Q: What does DFT (r2SCAN) give for Nb$_{3}$V$_{2}$CN$_{4}$ in Amm2?
A: The N(E) within ~0.2 eV of E$_{F}$ is 0.412 states/eV per atom.

Task: estimate the DFT (PBE) result for NiPb3P4 in I-42m (-2% biaxial strain in the (100) plane).
Answer: N(E) within ~0.2 eV of E$_{F}$ 0.279 states/eV per atom, E$_{strain}$ 4.373 meV atom⁻¹ and mean in-plane normal stress in the tension-positive convention -1.332 GPa

Q: What does PBE+D3 give for AuGaSSe in P$\bar{6}$m2 (at the lattice parameters of InGaSSe)?
A: The N(E) within ~0.2 eV of E$_{F}$ is 0.363 states/eV per atom.

Task: estimate the r²SCAN+D3(BJ) result for NbReS$_{2}$Se$_{2}$ in P$\bar{6}$m2 (uniaxially strained by +2% along [1$\bar{1}$00]).
Answer: N(E) within ~0.2 eV of E$_{F}$ 0.659 states/eV per atom, E$_{strain}$ 2.288 meV atom⁻¹ and σ$_{uniaxial}$ (tensile > 0) 2.027 GPa

Q: What does DFT (PBEsol) give for MoCu in P4/nmm (at the lattice parameters of TiCu)?
A: The N(E) within ~0.2 eV of E$_{F}$ is 0.684 states/eV per atom and the avg. Fermi velocity v$_{F}$ is 3.804 10⁵ m/s.

Q: What does optB86b-vdW give for CoGa in Pm$\bar{3}$m (at the lattice parameters of CoFe)?
A: The N(E) within ~0.2 eV of E$_{F}$ is 0.503 states/eV per atom, the avg. Fermi velocity v$_{F}$ is 3.001 10⁵ m/s and the highest spin moment of any atom is 0.000 μB.

Q: What does DFT (PBE) give for Fe3Co3Ni4 in P4mm (+1% uniaxial strain along [001])?
A: The N(E) within ~0.2 eV of E$_{F}$ is 0.821 states/eV per atom, the spin polarization P close to the Fermi level is -58.21 %, the highest spin moment of any atom is 2.651 μB, the E$_{strain}$ is 0.713 meV atom⁻¹ and the σ$_{uniaxial}$ (tensile > 0) is 1.962 GPa.

Q: What does DFT (PBEsol) give for MnP-type palladium monogermanide in Pnma (-2% equibiaxial strain in (010))?
A: The N(E) within ~0.2 eV of E$_{F}$ is 0.268 states/eV per atom, the E$_{strain}$ is 5.429 meV atom⁻¹ and the mean in-plane normal stress in the tension-positive convention is -2.762 GPa.

Q: What does DFT-LDA give for TaSn$_{2}$S$_{6}$ in P$\bar{3}$m1?
A: The N(E) within ~0.2 eV of E$_{F}$ is 0.230 states/eV per atom.

Task: estimate the DFT (PBEsol) result for Pb3Si5 in Pmm2 (+2% biaxial strain in the (001) plane, other dimensions held).
Answer: N(E) within ~0.2 eV of E$_{F}$ 0.270 states/eV per atom, E$_{strain}$ 7.376 meV atom⁻¹ and mean in-plane normal stress in the tension-positive convention 2.142 GPa

Q: What does DFT-LDA give for Sn$_{5}$Si$_{3}$ in P1 ((001) biaxial strain, ε$_{∥}$ = -2.4%, ε$_{⊥}$ = 0)?
A: The N(E) within ~0.2 eV of E$_{F}$ is 0.140 states/eV per atom, the E$_{strain}$ is 11.80 meV atom⁻¹ and the mean in-plane normal stress in the tension-positive convention is -2.766 GPa.

Task: estimate the DFT (PBE) result for α-elemental iron (uniaxially strained by -3.6% along [001]).
Answer: N(E) within ~0.2 eV of E$_{F}$ 0.934 states/eV per atom, avg. Fermi velocity v$_{F}$ 4.204 10⁵ m/s, spin polarization P close to the Fermi level 43.45 % and highest spin moment of any atom 2.103 μB
In experiments on unstrained Fe (bcc, Im-3m), the ordered moment is 2.22 μB (for Fe, polarised neutron diffraction).

Task: estimate the DFT (PBE) result for MnNi$_{2}$ in I4/mmm.
Answer: N(E) within ~0.2 eV of E$_{F}$ 0.975 states/eV per atom, avg. Fermi velocity v$_{F}$ 2.941 10⁵ m/s, spin polarization P close to the Fermi level -4.90 % and highest spin moment of any atom 3.332 μB

Task: estimate the DFT (PBEsol) result for TaSF$_{2}$ in P4/mmm ((001) biaxial strain, ε$_{∥}$ = +2%, ε$_{⊥}$ = 0).
Answer: N(E) within ~0.2 eV of E$_{F}$ 0.487 states/eV per atom, avg. Fermi velocity v$_{F}$ 4.847 10⁵ m/s and mean in-plane normal stress in the tension-positive convention 5.171 GPa

Task: estimate the DFT-LDA result for Sn$_{2}$S$_{2}$SeTe in P3m1 ((0001) biaxial strain, ε$_{∥}$ = +1.5%, ε$_{⊥}$ = 0).
Answer: N(E) within ~0.2 eV of E$_{F}$ 0.232 states/eV per atom, E$_{strain}$ 4.366 meV atom⁻¹ and mean in-plane normal stress in the tension-positive convention 1.917 GPa

Task: estimate the DFT (PBEsol) result for FeCoB in Fmmm (+1.6% biaxial strain in the (100) plane).
Answer: N(E) within ~0.2 eV of E$_{F}$ 0.796 states/eV per atom, spin polarization P close to the Fermi level -13.20 %, highest spin moment of any atom 1.811 μB and mean in-plane normal stress in the tension-positive convention 7.880 GPa